Calculated properties

half-Heusler MgPdSb, (110) face, 11.1 Å film; r2SCAN; density of states within about 0.2 eV of the Fermi level: 0.375 states/eV per atom
PdSn (#194), (11-20) face, 8.1 Å film; HSE06 (remark: doubtful); density of states within about 0.2 eV of the Fermi level: 0.436 states/eV per atom